Computed values

When an In atom (bonded to 5 O at 2.05 to 2.30 Å) in amorphous In-Zn-O with In:Zn = 5:1 (quenched structure 6, no defects) is calculated with r2SCAN (remark: such values missed their lab check, which had only other elements; a learned potential made the glass), the quadrupole coupling C_Q of ¹¹⁵In is -247 MHz and the field-gradient asymmetry η is 0.54.